Simulation summary

* monoclinic zirconium oxide [P21/c, No. 14], Ga-for-Zr substitution paired with a Ta-for-Zr substitution (GaZr–TaZr), charge +1, spin 1/2, about C1 symmetry, nucleus: Zr with 7 O at 2.04 to 2.27 Å, 2.27 Å from the atom with the most spin: DD-PBE0 on HSE06 geometries (remark: a lower, rearranged state exists; the isotropic part lacks core polarization) Zr-91 spin-dipolar hyperfine constant A_dip (A∥ = A_iso + 2A_dip) 0.59 MHz